Computed values

vdW-DF-cx run on MgSc2GeO6 [No. 146], Zr_Sc (site 1 of 2), 1 out of 14 (remark: doubtful: it includes the strain energy of another functional's geometry) finished: substitution energy E_sub = 2.38 eV
optB88-vdW run on 211 MAX phase Ti2AlC, vanadium replacing Al, 1 out of 8 (remark: doubtful: it includes the strain energy of another functional's geometry) finished: substitution energy E_sub = 2.05 eV
SevenNet-l3i5 (machine-learned potential) run on MgZr3N [Pmmm], S substituting for N, 1 in 6 finished: substitution energy E_sub = 1.55 eV
MACE-MPA-0 (machine-learned potential) run on Heusler FeCo2Ga, Zr_Ga, 1 out of 8 finished: substitution energy E_sub = 0.96 eV
r2SCAN+SOC run on Cd4Hg3S5Se2 [No. 8], I_Se (next to 3 Cd and 1 Hg), 1 out of 6 (remark: doubtful: it includes the strain energy of another functional's geometry) finished: substitution energy E_sub = 0.56 eV
MS1 run on NiAs-type titanium(II) selenide [No. 194], Ir_Ti, 1 out of 18 (remark: doubtful: it includes the strain energy of another functional's geometry) finished: substitution energy E_sub = 3.42 eV
MACE-MPA-0 (machine-learned potential) run on Ge [P43212], Cr substituting for Ge (site 1 of 2), 1 in 48 finished: substitution energy E_sub = 2.11 eV
MACE-MPA-0 (machine-learned potential) run on CuCo2Sn2 [P2/c], Ni substituting for Co (11-fold site), 1 in 12 finished: substitution energy E_sub = -0.29 eV